Calculated properties

cubic BAs, Br-on-As substitution
functional: hybrid DFT (HSE06)
distance from the Br atom to its nearest neighbour, B (charge +2): 2.26 Å
displacement of the Br atom from the lattice site (charge +2): 0.05 Å
distance from the Br atom to its nearest neighbour, B (charge +1): 2.19 Å
displacement of the Br atom from the lattice site (charge +1): 0.07 Å